- Li3Y2NpSe6 (space group No. 12): r2SCAN shifted to the HSE06 gap calculated absorption onset relative to the band gap 0.45 eV, absorption threshold for vertical transitions at α = 10 μm⁻¹ 2.69 eV, absorption coefficient at 589 nm from direct transitions 0.22 per μm, theoretical maximum power conversion efficiency of a 0.5 μm thick solar cell from direct absorption 14.7 %